First-principles data

Crystal & Symmetry & Theory & Minimum optical phonon frequency ω$_{min}$ at the Γ point (imaginary modes negative) [cm⁻¹] \\
\hline
cubic NbPt$_7$ & Fm-3m & MACE-MPA-0 (machine-learned potential) & 60.26 \\